DFT results

the reaction SiH2Cl2* → SiH2Cl* + Cl* on Ru/Si-terminated CsCl-type RuSi(110) precovered with 14.4 Si per nm², 0.97 nm² cell
functional: rev-vdW-DF2
remark: this method missed its lab check on clean surfaces' barriers
activation barrier relative to the adsorbed reactant: 0.91 eV
transition-state level on the energy profile, with the gas-phase reactant as zero: 0.53 eV

the reaction Al(C2H5)3* → Al(C2H5)2* + C2H5* on Al/Co-terminated CoAl(110) precovered with 14.3 Al per nm², 0.91 nm² cell
functional: optB88-vdW//rev-vdW-DF2
remark: the same calculation in rev-vdW-DF2 missed its lab check on clean surfaces' barriers; an adsorbed state may be short-lived; it may split as it lands; the saddle has no imaginary mode on a rigid slab
activation barrier relative to the adsorbed reactant: 0.01 eV